Compound & Space group & Functional & Result \\
\hline
monoclinic Bi$_2$Ti$_4$O$_{11}$ & C2/m & r²SCAN & electron density of states mass 2.1 m_e; effective density of conduction states at 300 K 7.9e+19 per cm³; distance to the next conduction band 0.33 eV; hole mass 1.9 m_e; hole density of states mass 4.6 m_e; effective density of valence states at 300 K 2.5e+20 per cm³ \\
Ca3CuAu & C2/m & r²SCAN & states at the Fermi level per eV per atom of its element (Ca 3d) 0.58; states at the Fermi level per eV per atom of its element (Cu 3d) 0.055; states at the Fermi level per eV per atom of its element (Au 5d) 0.035 \\
tetragonal Sc$_2$RuAg$_3$ & P4/mmm & r²SCAN & quadrupole coupling size (Ru) 53.6 MHz; highest NQR line (Ru) 16.1 MHz \\
CaZn2 & P63/mmc & r²SCAN & bulk modulus 54 GPa \\
monoclinic C$_{15}$H$_{16}$INO$_3$ & P2$_1$ & r²SCAN+rVV10 shifted to the HSE06 gap & onset of direct absorption at 1 per μm 5.00 eV; calculated onset above band gap 0.03 eV; onset of direct absorption at 10 per μm 5.18 eV; direct absorption at 589 nm 0.00 per μm; efficiency of an ideal solar cell 0.5 μm thick by direct absorption 0.0 % \\
monoclinic Ca$_2$Au$_3$Zn$_2$ & C2/m & r²SCAN & quadrupole coupling size (Zn) 7.26 MHz; highest NQR line (Zn) 2.18 MHz \\
V5Cr4Ru & P4/mmm & r²SCAN & formation energy -0.10 eV/atom \\
hexagonal YScIn & P6$_3$/mmc & r²SCAN & field gradient Vzz (In) 6.15 ×10²¹ V/m²; field gradient's asymmetry (In) 0.00; quadrupole coupling size (In) 115 MHz; highest NQR line (In) 19.1 MHz \\